Simulation summary

crystal & symmetry & case & functional & remark & EA [eV] \\
\hline
Th2S2SeH2 & - & 2D sheet & optB86b-vdW & - & 4.59 \\
ScPb2BiO6 & P21/c & (010) surface, 5.8 Å film & N12 & - & 3.25 \\
PbGeTeO6 & No. 149 & (11-20) surface plane, 5.1 Å thick layer & r²SCAN+rVV10 & - & 3.59 \\
Ac2SiBr2 & P-3m1 & sheet, 3 layers & HISS & - & 4.06 \\
Ag2HgGeSe3Te & No. 8 & (010) surface plane, 4.2 Å thick layer & DFT (PBEsol) & - & 4.07 \\
Li5ReN4 & No. 59 & (010) surface plane, 13.4 Å thick layer & DFT (PBEsol) & - & 1.58 \\
PH4I & No. 129 & 2D sheet, layer count 3 & r²SCAN+D3(BJ) & - & 3.41 \\
BaPdS2 & No. 63 & (110) surface plane, 5.7 Å thick layer & DFT-LDA & - & 3.06 \\
anticotunnite dimagnesium silicide & - & (001) surface plane, 4.0 Å thick layer & HISS & - & 2.83 \\
Hf2ZrS3Se3 & P31m & sheet, 3 layers & HSE06+D3 & doubtful & 5.05 \\
HfPt4S4Se6 & Cm & sheet, 1 layer & r²SCAN+D3(BJ) & - & 4.72 \\
In2GaAlSe6 & No. 15 & (110) surface plane, 8.7 Å thick layer & DFT (PBEsol) & - & 4.51 \\
ordered Sc0.6Ga0.4N & No. 71 & (010) surface plane, 8.9 Å thick layer & rMS-RPBEl & - & 2.69 \\
Rb2NiH4 & - & (100) surface slab, ca. 9 Å thick, in the ordered crystal's own setting, outermost H sites occupied by Cl & LDA+U & - & 4.10 \\
ZrTeS4 & - & neutral Te-on-Zr antisite in a sheet, 36-atom cell & DFT-LDA & - & 5.13 \\
Cd2ZnSe3 & No. 36 & (110) surface plane, 8.2 Å thick layer & r2SCAN meta-GGA & - & 3.98 \\
Si & C2/m & (100) surface, 12.0 Å film, hydrogen-capped & r2SCAN meta-GGA & - & 3.60 \\
Ag3AsS4 & I-42m & (100) surface, 8.4 Å film & HSE06 hybrid DFT & - & 4.45 \\
PbSnSTe & No. 8 & (010) surface plane, 8.6 Å thick layer & DFT-LDA & - & 3.83 \\
NaLi4NBr2 & No. 166 & (11-20) surface plane, 5.7 Å thick layer & HSE06 hybrid DFT & - & 1.57 \\
K2TlBr3 & Immm & (010) surface, 6.5 Å film & HSE06 hybrid DFT & - & 1.34 \\
fluorite-type barium difluoride & - & (110) surface plane, 8.7 Å thick layer & HSE06 hybrid DFT & - & 0.57 \\
CdHg3ZnTe5 & No. 160 & (11-20) surface plane, 9.1 Å thick layer & DFT (PBEsol) & - & 4.11 \\
SbAlTe3 & P-1 & (100) surface, 8.1 Å film & DFT-LDA & - & 4.13 \\